| Compound | Space group | Case | Functional | Remark | Isotropic hyperfine parameter a(⁶⁹Ga) [MHz] | Ga-69 dipolar hyperfine constant A_dip (A∥ = A_iso + 2A_dip) [MHz] |
|---|---|---|---|---|---|---|
| wurtzite GaN | P63mc | Ca on Ga's site, charge 0, spin 1/2, about Cs symmetry, nucleus: Ga with 4 N at 1.94 to 1.96 Å, 3.4 Å from the atom with the most spin, mean of 2 alike | HSE | the isotropic part lacks core polarization | -5.34 | 0.44 |
| β-Ga2O3 | C2/m | S on O's site next to a vacancy of O, charge +1, spin 1/2, on the O site with 3 Ga at a mean 1.91 Å and the O site with 3 Ga at a mean 1.91 Å, about C1 symmetry, nucleus: Ga with 3 O at 1.85 to 1.89 Å, with the most spin | HSE | this charge is never the stable one; the isotropic part lacks core polarization | 2130 | 63.4 |
| GaAs | - | B_Ga–V_As complex, charge 0, spin 1/2, about Cs symmetry, nucleus: Ga with 4 As at 2.45 to 2.47 Å, 3.63 Å from the atom with the most spin, mean of 3 alike | PBEsol on HSE06 geometries | this charge is never the stable one; the isotropic part lacks core polarization | 328 | 5.99 |
| zinc-blende GaP | F-43m | Au on Ga's site, charge +1, spin 3/2, about Td symmetry, nucleus: Ga with 4 P at 2.36 Å, 7.7 Å from the atom with the most spin, mean of 12 alike | r2SCAN on HSE06 geometries | the ground state is unsure; the isotropic part lacks core polarization; in a test radical the isotropic part was over 25% off the all-electron value | 1.10 | 0.61 |
| InGaZnO4 | P2/m | Co on Ga's site, Ga and Zn ordered in rows, charge -1, spin 3/2, about Cs symmetry, nucleus: Ga with 5 O at 1.85 to 2.20 Å, 3.31 Å from the atom with the most spin, mean of 2 alike | PBEsol on HSE06 geometries | the isotropic part lacks core polarization | 9.92 | 0.70 |